DFT results

Crystal  Case  Functional  Remark  Result
aqueous Si–O hydrolysis (cluster: Si(OSiH$_{3}$)(OH)$_{2}$-OSiH$_{3}$, model for: SiO$_{2}$, reagent: H2O, assisting species: H$_{3}$PO$_{4}$)  3 additional explicit water molecules, 1 M etchant, associative mechanism  ωB97M-V/SMD//B3LYP-D4  this method missed its lab check  ΔG$_{RC}$ relative to isolated reactants (T = 25 °C) 23.0 kJ mol⁻¹; Gibbs free energy difference ΔG at 25 °C of transition state 1 (Si-O formation accompanied by H transfer) with respect to the sum of the isolated reactants 68.3 kJ mol⁻¹; Gibbs free energy of the first intermediate (adduct) relative to the separated reactants at 25 °C 57.1 kJ mol⁻¹; Gibbs free energy of the second intermediate (adduct) relative to the separated reactants at 25 °C 87.7 kJ mol⁻¹; Gibbs energy ΔG of the post-reactive complex relative to the reactants at infinite separation (25 °C) 35.2 kJ mol⁻¹
the aqueous cleavage of the Y-O bond of Y(OH)2(H2O)-OY(OH)2(H2O) (a cluster model of Y2O3) by OH⁻  3 further explicit waters, etchant at 1 mol/L, hydrolysis  r2SCAN-D4/SMD//B3LYP-D4  this method missed its lab check; includes the metal's uptake of water; the metal may hold too few waters; forms with a further bridge, which can be much lower, were left out  ΔG$_{RC}$ relative to isolated reactants (T = 25 °C) -76.7 kJ mol⁻¹; ΔG(separated reactants → TS) at 25 °C for Y–O rupture -46.0 kJ mol⁻¹; Gibbs energy ΔG of the post-reactive complex relative to the reactants at infinite separation (25 °C) -50.4 kJ mol⁻¹
the aqueous cleavage of the Si-N bond of SiF3-NHSiH3 (a cluster model of silicon nitride) by NH2OH (by its O)  3 further explicit waters, etchant at 1 mol/L, associative path  DLPNO-CCSD(T)/CBS//B3LYP-D4 plus ωB97M-V/SMD solvation  this method missed its lab check  ΔG$_{RC}$ relative to isolated reactants (T = 25 °C) 28.2 kJ mol⁻¹; Gibbs free energy of the first intermediate (adduct) relative to the separated reactants at 25 °C 23.3 kJ mol⁻¹; free energy of the hydrogen-transfer transition state TS2 with respect to the isolated reactants at 25 °C 39.2 kJ mol⁻¹; Gibbs free energy of the second intermediate (adduct) relative to the separated reactants at 25 °C -10.2 kJ mol⁻¹; relative Gibbs energy of the third transition state (Si-O bond formation, 25 °C, separated reactants = 0) 27.0 kJ mol⁻¹; Gibbs free energy of the third intermediate (adduct) relative to the separated reactants at 25 °C 17.0 kJ mol⁻¹
aqueous-phase scission of the germanium–silicon bond in GeH$_{2}$(SiH$_{3}$)-SiH$_{3}$ (a molecular model for SiGe) by HCl  extra explicit H2O: 3, etchant: 1 mol/L, preassociated, pathway: direct, no adduct  LC-ωPBE-D3(BJ)/SMD//B3LYP-D4  this method missed its lab check  ΔG$_{RC}$ relative to isolated reactants (T = 25 °C) 29.0 kJ mol⁻¹; Gibbs energy at 25 °C of the activated complex (forming Ge···Cl, breaking Ge···Si, transfer of H) minus that of the isolated reactants 159.1 kJ mol⁻¹; Gibbs energy ΔG of the post-reactive complex relative to the reactants at infinite separation (25 °C) 6.6 kJ mol⁻¹
the aqueous cleavage of the Si-N bond of Si(NH2)2F-NH2 (a cluster model of silicon nitride) by F⁻  3 further explicit waters, etchant at 1 mol/L, associative path  r2SCAN-D4/SMD//B3LYP-D4  this method missed its lab check  ΔG$_{RC}$ relative to isolated reactants (T = 25 °C) 29.0 kJ mol⁻¹; relative Gibbs energy of TS1 (Si-O formation, 25 °C, separated reactants taken as zero) 60.4 kJ mol⁻¹; Gibbs free energy of the first intermediate (adduct) relative to the separated reactants at 25 °C 45.4 kJ mol⁻¹; relative Gibbs energy of TS2 (2 H transfers, 25 °C, separated reactants = 0) 53.8 kJ mol⁻¹; Gibbs free energy of the second intermediate (adduct) relative to the separated reactants at 25 °C -16.8 kJ mol⁻¹; Gibbs free energy of the third intermediate (adduct) relative to the separated reactants at 25 °C -13.0 kJ mol⁻¹
aqueous SiF$_{3}$-OSiH$_{3}$ + H$_{2}$F$_{3}$⁻ reaction (Si–O cleavage, SiO$_{2}$ cluster model)  3 additional explicit water molecules, 1 M etchant, associative mechanism  r2SCAN-D4/SMD//B3LYP-D4  this method missed its lab check  ΔG$_{RC}$ relative to isolated reactants (T = 25 °C) 14.2 kJ mol⁻¹; relative Gibbs energy of TS1 (Si-F formation, 25 °C, separated reactants taken as zero) 20.8 kJ mol⁻¹; Gibbs free energy of the first intermediate (adduct) relative to the separated reactants at 25 °C -27.8 kJ mol⁻¹; ΔG(TS2) vs. separated reactants (Si–F formation, 3 H transfers, 25 °C) -1.8 kJ mol⁻¹; Gibbs free energy of the second intermediate (adduct) relative to the separated reactants at 25 °C -42.1 kJ mol⁻¹; Gibbs free energy of the third intermediate (adduct) relative to the separated reactants at 25 °C -41.8 kJ mol⁻¹
the aqueous cleavage of the Sc-N bond of Sc(OH)2(H2O)-NHSc(OH)2(H2O) (a cluster model of ScN) by HF  3 further explicit waters, etchant at 1 mol/L, a path on which the metal first binds the new group  ωB97M-V/SMD//B3LYP-D4  this method missed its lab check; includes the metal's uptake of water; the metal may hold too few waters; forms with a further bridge, which can be much lower, were left out  ΔG$_{RC}$ relative to isolated reactants (T = 25 °C) -94.3 kJ mol⁻¹; relative Gibbs energy of TS1 (Sc-F formation, 25 °C, separated reactants taken as zero) -47.2 kJ mol⁻¹; G(intermediate) − G(separated reactants) at 25 °C (bond intact, new non-aqua ligand on the metal) -116.5 kJ mol⁻¹; Gibbs free energy of TS2 (Sc–N bond cleavage with H transfer) relative to the separated reactants at 25 °C -48.6 kJ mol⁻¹; Gibbs energy ΔG of the post-reactive complex relative to the reactants at infinite separation (25 °C) -145.8 kJ mol⁻¹
aqueous oxidation of the Ge-Si bond of GeH-Si at a corner of a ten-atom cage cut from silicon and capped with H, as on a (111) face, with Si elsewhere (a cluster model of SiGe) by HO2⁻  3 more waters included explicitly, 1 mol dm⁻³ etchant, oxidation proceeds stepwise  ωB97M-V/C-PCM//B3LYP-D4  this method missed its lab check  ΔG$_{RC}$ relative to isolated reactants (T = 25 °C) 25.4 kJ mol⁻¹; relative Gibbs energy of TS1 (Si-O formation, 25 °C, separated reactants taken as zero) 49.8 kJ mol⁻¹; Gibbs free energy of the intermediate (bond intact) relative to the separated reactants at 25 °C -3.9 kJ mol⁻¹; Gibbs energy of the second transition state relative to the separated reactants (Ge-O forms, Ge-Si breaks and O-O breaks, 25 °C) 37.2 kJ/mol; Gibbs energy ΔG of the post-reactive complex relative to the reactants at infinite separation (25 °C) -385.2 kJ mol⁻¹
Ge–Cl bond cleavage in Ge(OH)$_{3}$-Cl by F⁻ in aqueous solution  3 additional explicit water molecules, 1 M etchant, associative mechanism  ωB97M-V/SMD//B3LYP-D4  this method missed its lab check  ΔG$_{RC}$ relative to isolated reactants (T = 25 °C) 11.3 kJ mol⁻¹; relative Gibbs energy of TS1 (Ge-F formation, 25 °C, separated reactants taken as zero) 21.6 kJ mol⁻¹; Gibbs energy of the addition intermediate at 25 °C measured from the isolated reactants -16.4 kJ mol⁻¹; free energy of the second transition state (Ge–Cl bond breaking) relative to the isolated reactants at 25 °C -7.8 kJ mol⁻¹; Gibbs energy ΔG of the post-reactive complex relative to the reactants at infinite separation (25 °C) -18.6 kJ mol⁻¹
aqueous cleavage of the Ta-O bond of TaO(OH)2-OTaO(OH)2 (a cluster model of Ta2O5) by oxalic acid  3 further explicit waters, etchant at 1 mol/L  ωB97M-V/SMD//B3LYP-D4  this method missed its lab check; includes the metal's uptake of water; the metal may hold too few waters; forms with a further bridge, which can be much lower, were left out  ΔG$_{RC}$ relative to isolated reactants (T = 25 °C) -62.7 kJ mol⁻¹; Gibbs energy ΔG of the post-reactive complex relative to the reactants at infinite separation (25 °C) -96.1 kJ mol⁻¹
the aqueous cleavage of the Si-O bond of SiF3-OB(OH)3⁻ (a cluster model of borosilicate glass) by water (helped by H3PO4)  3 further explicit waters, etchant at 1 mol/L, associative path  r2SCAN-D4/SMD//B3LYP-D4  this method missed its lab check  ΔG$_{RC}$ relative to isolated reactants (T = 25 °C) -11.2 kJ mol⁻¹; relative Gibbs energy of TS1 (Si-O formation, 25 °C, separated reactants taken as zero) 12.1 kJ mol⁻¹; Gibbs free energy of the first intermediate (adduct) relative to the separated reactants at 25 °C -1.1 kJ mol⁻¹; free energy of the hydrogen-transfer transition state TS2 with respect to the isolated reactants at 25 °C 6.3 kJ mol⁻¹; Gibbs free energy of the second intermediate (adduct) relative to the separated reactants at 25 °C -10.5 kJ mol⁻¹; TS3 free energy referenced to the free reactants (H transfer, 25 °C) -5.8 kJ mol⁻¹
aqueous cleavage of the As-O bond of As(OH)2-OAs(OH)2 (a cluster model of the native oxide of a III-V compound of As) by HF2⁻  adduct-free direct pathway, 1 M etchant, 3 added explicit waters  LC-ωPBE-D3(BJ)/SMD//B3LYP-D4  this method missed its lab check  ΔG$_{RC}$ relative to isolated reactants (T = 25 °C) 8.2 kJ mol⁻¹; Gibbs energy at 25 °C of the activated complex (forming As···F, breaking As···O, transfer of H) minus that of the isolated reactants 66.5 kJ mol⁻¹; Gibbs energy ΔG of the post-reactive complex relative to the reactants at infinite separation (25 °C) 11.7 kJ mol⁻¹
aqueous cleavage of the Si-H bond of Si(OSiH3)3-H (a cluster model of silicon's native oxide) by water (helped by H3PO4)  3 additional explicit water molecules, 1 M etchant, associative mechanism  ωB97M-V/SMD//B3LYP-D4  this method missed its lab check  ΔG$_{RC}$ relative to isolated reactants (T = 25 °C) 36.3 kJ mol⁻¹; Gibbs energy of the addition intermediate at 25 °C measured from the isolated reactants 79.0 kJ mol⁻¹; G$_{rel}$ of TS2 (Si-H scission, 2 H transfers, T = 25 °C, isolated reactants as zero) 113.7 kJ mol⁻¹; Gibbs energy ΔG of the post-reactive complex relative to the reactants at infinite separation (25 °C) -55.4 kJ mol⁻¹
aqueous Si–O hydrolysis (cluster: Si(OSiH$_{3}$)$_{2}$(OH)-OSiH$_{3}$, model for: SiO$_{2}$, reagent: H2O, assisting species: NH$_{3}$)  3 additional explicit water molecules, 1 M etchant, associative mechanism  PBE0-D3(BJ)/SMD//B3LYP-D4  this method missed its lab check  ΔG$_{RC}$ relative to isolated reactants (T = 25 °C) 8.3 kJ mol⁻¹; Gibbs free energy difference ΔG at 25 °C of transition state 1 (Si-O formation accompanied by H transfer) with respect to the sum of the isolated reactants 57.1 kJ mol⁻¹; Gibbs energy of the addition intermediate at 25 °C measured from the isolated reactants 33.7 kJ mol⁻¹; free energy of the second transition state (Si–O bond breaking) relative to the isolated reactants at 25 °C 54.6 kJ mol⁻¹; Gibbs energy ΔG of the post-reactive complex relative to the reactants at infinite separation (25 °C) 11.8 kJ mol⁻¹
NH$_{3}$-promoted Si–N hydrolysis of the silicon nitride model cluster Si(NH$_{2}$)$_{3}$-N(SiH$_{3}$)$_{2}$ in water  3 additional explicit water molecules, 1 M etchant, associative mechanism  PBE0-D3(BJ)/SMD//B3LYP-D4  this method missed its lab check  ΔG$_{RC}$ relative to isolated reactants (T = 25 °C) 13.9 kJ mol⁻¹; Gibbs free energy difference ΔG at 25 °C of transition state 1 (Si-O formation accompanied by H transfer) with respect to the sum of the isolated reactants 60.0 kJ mol⁻¹; Gibbs free energy of the first intermediate (adduct) relative to the separated reactants at 25 °C 59.0 kJ mol⁻¹; free energy of the hydrogen-transfer transition state TS2 with respect to the isolated reactants at 25 °C 59.2 kJ mol⁻¹; Gibbs free energy of the second intermediate (adduct) relative to the separated reactants at 25 °C 8.0 kJ mol⁻¹; Gibbs free energy of the third intermediate (adduct) relative to the separated reactants at 25 °C 36.7 kJ mol⁻¹
aqueous reaction of the OH⁻ ion with In(OH)$_{2}$(H$_{2}$O)–OSi(OH)$_{3}$ (a molecular model of indium silicate) to cleave the In–O linkage  3 additional explicit water molecules, 1 M etchant, hydrolysis  LC-ωPBE-D3(BJ)/SMD//B3LYP-D4  this method missed its lab check; includes the metal's uptake of water; the metal may hold too few waters; forms with a further bridge, which can be much lower, were left out  ΔG$_{RC}$ relative to isolated reactants (T = 25 °C) -49.0 kJ mol⁻¹; ΔG(separated reactants → TS) at 25 °C for In–O rupture -28.7 kJ mol⁻¹; Gibbs energy ΔG of the post-reactive complex relative to the reactants at infinite separation (25 °C) -34.5 kJ mol⁻¹
H$_{2}$PO$_{4}$⁻-promoted Si–O bond hydrolysis of the SiO$_{2}$ cluster model Si(OH)F$_{2}$-OSiH$_{3}$ in water  3 additional explicit water molecules, 1 M etchant, associative mechanism  PBE0-D3(BJ)/SMD//B3LYP-D4  this method missed its lab check  ΔG$_{RC}$ relative to isolated reactants (T = 25 °C) 0.5 kJ mol⁻¹; relative Gibbs energy of TS1 (Si-O formation, 25 °C, separated reactants taken as zero) 26.2 kJ mol⁻¹; Gibbs free energy of the first intermediate (adduct) relative to the separated reactants at 25 °C 14.5 kJ mol⁻¹; free energy of the hydrogen-transfer transition state TS2 with respect to the isolated reactants at 25 °C 11.9 kJ mol⁻¹; Gibbs free energy of the second intermediate (adduct) relative to the separated reactants at 25 °C 7.7 kJ mol⁻¹; Gibbs free energy of the third intermediate (adduct) relative to the separated reactants at 25 °C 30.8 kJ mol⁻¹
Si–H bond cleavage by aqueous HCl in Si(OSiH$_{3}$)$_{3}$-H (a cluster model of the native oxide on Si)  extra explicit H2O: 3, etchant: 1 mol/L, preassociated, pathway: direct, no adduct  r2SCAN-D4/SMD//B3LYP-D4  this method missed its lab check  ΔG$_{RC}$ relative to isolated reactants (T = 25 °C) 33.6 kJ mol⁻¹; transition-state Gibbs energy with respect to the separated reactants at 25 °C (Si-Cl bond forming, Si-H bond breaking, 2 hydrogen transfers) 122.7 kJ mol⁻¹; Gibbs energy ΔG of the post-reactive complex relative to the reactants at infinite separation (25 °C) -11.9 kJ mol⁻¹
aqueous cleavage of the B-N bond of B(OH)2-NHB(NH2)2 (a cluster model of boron nitride) by OH⁻  3 additional explicit water molecules, 1 M etchant, associative mechanism  ωB97M-V/C-PCM//B3LYP-D4  this method missed its lab check  ΔG$_{RC}$ relative to isolated reactants (T = 25 °C) 5.0 kJ mol⁻¹; Gibbs free energy difference ΔG at 25 °C of transition state 1 (B-O formation accompanied by H transfer) with respect to the sum of the isolated reactants 61.2 kJ mol⁻¹; Gibbs free energy of the first intermediate (adduct) relative to the separated reactants at 25 °C 25.3 kJ mol⁻¹; free energy of the hydrogen-transfer transition state TS2 with respect to the isolated reactants at 25 °C 45.9 kJ mol⁻¹; Gibbs free energy of the second intermediate (adduct) relative to the separated reactants at 25 °C 35.7 kJ mol⁻¹; G(TS3, B-N breaking) − ΣG(isolated reactants) at 25 °C 38.2 kJ mol⁻¹
the aqueous cleavage of the Si-C bond of SiF3-CH3 (a cluster model of a low-k organosilicate) by F⁻ with NH4⁺  3 further explicit waters, etchant at 1 mol/L, its parts already together, associative path  ωB97M-V/C-PCM//B3LYP-D4  this method missed its lab check  ΔG$_{RC}$ relative to isolated reactants (T = 25 °C) 30.1 kJ mol⁻¹; relative Gibbs energy of TS1 (Si-F formation, 25 °C, separated reactants taken as zero) 32.7 kJ mol⁻¹; Gibbs free energy of the first intermediate (adduct) relative to the separated reactants at 25 °C -4.0 kJ mol⁻¹; Gibbs free energy of TS2 (Si–O bond formation) relative to the separated reactants at 25 °C 23.9 kJ mol⁻¹; Gibbs free energy of the second intermediate (adduct) relative to the separated reactants at 25 °C 24.7 kJ mol⁻¹; Gibbs energy of the third transition state relative to the separated reactants (Si-C breaks and H transfer, 25 °C) 123.3 kJ/mol
aqueous cleavage of the Si-C bond of Si(OH)3-CH2SiH3 (a cluster model of SiC or SiCO) by F⁻ with NH4⁺  3 extra explicit H2O, [preassociated etchant] = 1 M, associative mechanism  PBE0-D3(BJ)/SMD//B3LYP-D4  this method missed its lab check  ΔG$_{RC}$ relative to isolated reactants (T = 25 °C) 10.4 kJ mol⁻¹; relative Gibbs energy of TS1 (Si-F formation, 25 °C, separated reactants taken as zero) 53.4 kJ mol⁻¹; Gibbs energy of the addition intermediate at 25 °C measured from the isolated reactants 39.1 kJ mol⁻¹; G(TS2) − ΣG(isolated reactants) for Si–C bond breaking with H transfer at 25 °C 134.4 kJ mol⁻¹; Gibbs energy ΔG of the post-reactive complex relative to the reactants at infinite separation (25 °C) -57.8 kJ mol⁻¹
Si-O bond breaking by F⁻ in the water-solvated Si(OSiH$_{3}$)$_{2}$(CH$_{3}$)-OSiH$_{3}$ cluster model of a low-dielectric-constant organosilicate  3 additional explicit water molecules, 1 M etchant, associative mechanism  ωB97M-V/SMD//B3LYP-D4  this method missed its lab check  ΔG$_{RC}$ relative to isolated reactants (T = 25 °C) 44.5 kJ mol⁻¹; relative Gibbs energy of TS1 (Si-F formation, 25 °C, separated reactants taken as zero) 55.0 kJ mol⁻¹; Gibbs energy of the addition intermediate at 25 °C measured from the isolated reactants 46.2 kJ mol⁻¹; free energy of the second transition state (Si–O bond breaking) relative to the isolated reactants at 25 °C 79.4 kJ mol⁻¹; Gibbs energy ΔG of the post-reactive complex relative to the reactants at infinite separation (25 °C) 62.7 kJ mol⁻¹
aqueous-phase Si–O bond scission in the SiO$_{2}$ cluster model Si(OH)$_{2}$F-OSiH$_{3}$ by HF in the presence of H$_{3}$PO$_{4}$  3 extra explicit H2O, [preassociated etchant] = 1 M, associative mechanism  LC-ωPBE-D3(BJ)/SMD//B3LYP-D4  this method missed its lab check  ΔG$_{RC}$ relative to isolated reactants (T = 25 °C) 19.6 kJ mol⁻¹; relative Gibbs energy of TS1 (Si-F formation, 25 °C, separated reactants taken as zero) 48.1 kJ mol⁻¹; Gibbs free energy of the first intermediate (adduct) relative to the separated reactants at 25 °C 26.8 kJ mol⁻¹; free energy of the hydrogen-transfer transition state TS2 with respect to the isolated reactants at 25 °C 39.3 kJ mol⁻¹; Gibbs free energy of the second intermediate (adduct) relative to the separated reactants at 25 °C 28.9 kJ mol⁻¹; Gibbs energy ΔG of the post-reactive complex relative to the reactants at infinite separation (25 °C) 31.9 kJ mol⁻¹
oxidation of the Si–H bond in SiHF$_{2}$-H by HO$_{2}$⁻ in water  3 more waters included explicitly, 1 mol dm⁻³ etchant, oxidation proceeds stepwise  DLPNO-CCSD(T)/CBS//B3LYP-D4 plus ωB97M-V/SMD solvation  this method missed its lab check  ΔG$_{RC}$ relative to isolated reactants (T = 25 °C) 20.4 kJ mol⁻¹; Gibbs free energy of the first intermediate (adduct) relative to the separated reactants at 25 °C -48.5 kJ mol⁻¹; Gibbs free energy of the second intermediate (adduct) relative to the separated reactants at 25 °C 17.2 kJ mol⁻¹; Gibbs energy of the third transition state relative to the separated reactants (Si-O forms and Si-O breaks, 25 °C) 32.4 kJ/mol; Gibbs free energy of the third intermediate (adduct) relative to the separated reactants at 25 °C 8.7 kJ mol⁻¹; G$_{rel}$ of the 4th TS (4 hydrogen transfers, 25 °C, zero at separated reactants) 33.7 kJ mol⁻¹
aqueous oxidation of the Si-Si bond of SiH2(OH)-SiH2PH2 (a cluster model of phosphorus-doped silicon) by H2O2  3 more waters included explicitly, 1 mol dm⁻³ etchant, oxidation proceeds stepwise  LC-ωPBE-D3(BJ)/SMD//B3LYP-D4  this method missed its lab check  ΔG$_{RC}$ relative to isolated reactants (T = 25 °C) 26.7 kJ mol⁻¹; Gibbs free energy of the first intermediate (adduct) relative to the separated reactants at 25 °C 83.1 kJ mol⁻¹; relative Gibbs energy of TS2 (2 H transfers, 25 °C, separated reactants = 0) 89.1 kJ mol⁻¹; Gibbs free energy of the second intermediate (adduct) relative to the separated reactants at 25 °C 44.9 kJ mol⁻¹; Gibbs energy of the third transition state relative to the separated reactants (Si-O forms, Si-Si breaks, O-O breaks and 3 H transfers, 25 °C) 111.6 kJ/mol; Gibbs energy ΔG of the post-reactive complex relative to the reactants at infinite separation (25 °C) -509.4 kJ mol⁻¹
H$_{3}$PO$_{4}$-mediated Si–N bond scission in aqueous solution at a Si(NH$_{2}$)-NH vertex of the Si$_{4}$(NH)$_{6}$ cage (silicon nitride cluster model, H on the other vertices)  adduct-free direct pathway, 1 M etchant, 3 added explicit waters  LC-ωPBE-D3(BJ)/SMD//B3LYP-D4  this method missed its lab check  ΔG$_{RC}$ relative to isolated reactants (T = 25 °C) -18.1 kJ mol⁻¹; activation free energy with respect to the isolated reactants at 25 °C (Si–O formation with Si–N scission) -0.7 kJ mol⁻¹; Gibbs energy ΔG of the post-reactive complex relative to the reactants at infinite separation (25 °C) -148.2 kJ mol⁻¹
reaction SiHF$_{2}$-SiH$_{3}$ + H2O (Si-Si cleavage, aqueous, Si cluster model)  model with 3 extra explicit waters, reacting associatively in pure water  ωB97M-V/C-PCM//B3LYP-D4  this method missed its lab check  ΔG$_{RC}$ relative to isolated reactants (T = 25 °C) 18.9 kJ mol⁻¹; G(TS1) − ΣG(isolated reactants) at 25 °C (Si–O bond formation and 2 H transfers) 60.3 kJ mol⁻¹; Gibbs energy of the addition intermediate at 25 °C measured from the isolated reactants 37.8 kJ mol⁻¹; relative Gibbs energy of TS2 at 25 °C (Si-Si bond cleavage and 3 H transfers, separated reactants = 0) 97.3 kJ mol⁻¹; Gibbs energy ΔG of the post-reactive complex relative to the reactants at infinite separation (25 °C) -108.0 kJ mol⁻¹
aqueous-phase Si–O bond scission in the SiO$_{2}$ cluster model Si(OSiH$_{3}$)$_{3}$-OH by HF in the presence of HCl  3 extra explicit H2O, [preassociated etchant] = 1 M, associative mechanism  ωB97M-V/C-PCM//B3LYP-D4  this method missed its lab check  ΔG$_{RC}$ relative to isolated reactants (T = 25 °C) 24.8 kJ mol⁻¹; Gibbs free energy difference ΔG at 25 °C of transition state 1 (Si-F formation accompanied by H transfer) with respect to the sum of the isolated reactants 71.2 kJ mol⁻¹; Gibbs free energy of the first intermediate (adduct) relative to the separated reactants at 25 °C 51.0 kJ mol⁻¹; Gibbs free energy of the second intermediate (adduct) relative to the separated reactants at 25 °C 42.9 kJ mol⁻¹; Gibbs free energy of the third intermediate (adduct) relative to the separated reactants at 25 °C 36.9 kJ mol⁻¹; G$_{rel}$ of the 4th intermediate (adduct, 25 °C, separated reactants as reference) 38.8 kJ mol⁻¹
Si–Si bond-breaking reaction of F⁻ with SiH$_{2}$(OH)-Si(GeH$_{3}$)$_{3}$, a cluster model for SiGe, in water  3 additional explicit water molecules, 1 M etchant, associative mechanism  LC-ωPBE-D3(BJ)/SMD//B3LYP-D4  this method missed its lab check  ΔG$_{RC}$ relative to isolated reactants (T = 25 °C) 30.7 kJ mol⁻¹; relative Gibbs energy of TS1 (Si-F formation, 25 °C, separated reactants taken as zero) 49.0 kJ mol⁻¹; Gibbs free energy of the first intermediate (adduct) relative to the separated reactants at 25 °C 38.0 kJ mol⁻¹; ΔG(separated reactants → Int2) at 25 °C, with the bond cleaved and a new substituent on the central atom 48.1 kJ mol⁻¹; TS3 free energy referenced to the free reactants (H transfer, 25 °C) 52.4 kJ mol⁻¹; Gibbs energy ΔG of the post-reactive complex relative to the reactants at infinite separation (25 °C) -31.4 kJ mol⁻¹
aqueous cleavage of the Ti-N bond of Ti(OH)3-NHTi(OH)3 (a cluster model of the oxidised surface of a nitride of Ti) by NH2OH (by its O)  microsolvated by 3 extra waters, 1 mol/L etchant, metal binds the entering ligand first  ωB97M-V/C-PCM//B3LYP-D4  this method missed its lab check; includes the metal's uptake of water; the metal may hold too few waters; forms with a further bridge, which can be much lower, were left out  ΔG$_{RC}$ relative to isolated reactants (T = 25 °C) -21.5 kJ mol⁻¹; ΔG of the first intermediate (bond unbroken, new non-aqua ligand on the metal) vs. separated reactants at 25 °C -2.8 kJ mol⁻¹; Gibbs free energy of the second intermediate (bond intact, new non-water ligand on the metal) relative to the separated reactants at 25 °C -38.5 kJ mol⁻¹; Gibbs energy ΔG of the post-reactive complex relative to the reactants at infinite separation (25 °C) -110.9 kJ mol⁻¹
the aqueous cleavage of the Si-H bond of Si(GeH3)F2-H (a cluster model of SiGe) by HF2⁻  3 further explicit waters, etchant at 1 mol/L, associative path  LC-ωPBE-D3(BJ)/SMD//B3LYP-D4  this method missed its lab check  ΔG$_{RC}$ relative to isolated reactants (T = 25 °C) 29.7 kJ mol⁻¹; Gibbs free energy of the first intermediate (adduct) relative to the separated reactants at 25 °C 4.4 kJ mol⁻¹; Gibbs energy change from the separated reactants to transition state 2 (formation of the Si–F bond accompanied by hydrogen transfer) at 25 °C 30.0 kJ mol⁻¹; Gibbs free energy of the second intermediate (adduct) relative to the separated reactants at 25 °C 25.7 kJ mol⁻¹; Gibbs energy of the third transition state relative to the separated reactants (Si-H breaks and H transfer, 25 °C) 37.3 kJ/mol; Gibbs energy ΔG of the post-reactive complex relative to the reactants at infinite separation (25 °C) -103.7 kJ mol⁻¹
the aqueous cleavage of the Si-H bond of SiH(GeH3)2-H (a cluster model of SiGe) by HF2⁻  3 further explicit waters, etchant at 1 mol/L, associative path  ωB97M-V/C-PCM//B3LYP-D4  this method missed its lab check  ΔG$_{RC}$ relative to isolated reactants (T = 25 °C) 40.7 kJ mol⁻¹; relative Gibbs energy of TS1 (Si-F formation, 25 °C, separated reactants taken as zero) 55.7 kJ mol⁻¹; Gibbs energy of the addition intermediate at 25 °C measured from the isolated reactants 51.2 kJ mol⁻¹; relative Gibbs energy of TS2 (Si-H cleavage and H transfer, 25 °C, separated reactants = 0) 82.5 kJ mol⁻¹; Gibbs energy ΔG of the post-reactive complex relative to the reactants at infinite separation (25 °C) -47.4 kJ mol⁻¹